Calculated properties

We ran r2SCAN+rVV10 on Mgᵢ in wurtzite CdS and found that its closest magnesium–sulfur distance, charge state +2 is 2.59 Å.